First-principles data

With r2SCAN, we obtain for a Zn atom (bonded to 4 O; 3.99 Å from the defect) at interstitial H (charge +1; as a hydroxyl; nearest metals Ga at 2.6 Å, In at 2.8 Å, Ga at 2.9 Å, Zn at 3.0 Å and Zn at 3.4 Å) in low-density a-InGaZnO4 (ρ = 4.75 g/cm³) (remark: such values missed their lab check; a learned potential made the glass) a quadrupole coupling C_Q of ⁶⁷Zn of 33.1 MHz and a field-gradient asymmetry η of 0.33.